{"compound": "α-Al2O3", "space_group": "R-3c", "system": "Br on O's site, net spin 0 μB at charge +1 and 1 μB at charge 0", "method": "HISS", "remark": "one charge is never the lowest (negative U); such values missed their lab check", "E(q = +1, Req of q = 0) − E(q = +1, Req of q = +1) [eV]": 3.30}